Na2MnNpCl8 [P2/m] / r2SCAN+U / mean Bader basin volume (Na) 9.4 Å³ / mean Bader basin volume (Mn) 12.2 Å³ / mean Bader basin volume (Np) 18.5 Å³ / mean Bader basin volume (Cl) 33.6 Å³
monoclinic NaPrGeS4 [P2_1/m] / r²SCAN / mean Bader basin volume (Na) 10.5 Å³ / mean Bader basin volume (Pr) 19.9 Å³ / mean Bader basin volume (Ge) 12.1 Å³ / mean Bader basin volume (S) 31.9 Å³
dolomite-type barium titanium borate [R-3] / r²SCAN / electrons per atom (filled shells, O 2p) 5.0 / band centre from the valence band top (filled shells, O 2p) -2.96 eV
monoclinic Ca3Cu3Ga8 [C2/m] / r²SCAN / colour CIELAB (L*) 84 / colour CIELAB (a*) 2 / colour CIELAB (b*) 4 / colour CIELAB (C*) 4
orthorhombic NbRh3Zn2 [Cmmm] / r²SCAN (remark: metallic, and in good metals electrons carry most of the heat) / bulk over shear modulus 2.90 / longitudinal sound speed 5.41 km/s / transverse sound speed 2.63 km/s / mean sound speed 2.96 km/s / Debye temperature 363 K / minimum lattice thermal conductivity 1.0 W/(m K)
orthorhombic RbMnThSe3 [Cmcm] / r2SCAN+rVV10 / calculated band gap with spin-orbit coupling 0.00 eV
Ni2Cu3Zn2 [P-1] / r²SCAN / field gradient Vzz (Ni) -0.83 ×10²¹ V/m² / field gradient's asymmetry (Ni) 0.76 / quadrupole coupling size (Ni) 3.26 MHz / highest NQR line (Ni) 1.78 MHz / field gradient Vzz (Zn) -0.89 ×10²¹ V/m² / field gradient's asymmetry (Zn) 0.70
BaEu(CN2)Br2 [Cm] / r²SCAN / electron mass (along b) 0.40 m_e / electron mass (at 18° from the normal to the ab plane) 0.46 m_e / electron mass (at 18° from a) 0.75 m_e
K5HCl4 [R-3m] / r2SCAN+rVV10 / volume 28.9 Å³/atom
triclinic NaNpH2Cl8 [P-1] / r2SCAN+rVV10 / effective density of valence states at 300 K 4.5e+20 per cm³ / distance to the next valence band of its spin 0.29 eV / distance to the valence top of the other spin 0.86 eV
monoclinic Ti4Mo2C3P3 [C2/c] / r²SCAN / resistivity times mean free path along worst axis 28.4 ×10⁻¹⁶ Ω m²
Li2Mg3PaSe6 [C2/m] / r²SCAN / energy above hull 1 meV/atom / cohesive energy 4.00 eV/atom / density 5.04 g/cm³ / formation energy with spin-orbit coupling -1.514 eV/atom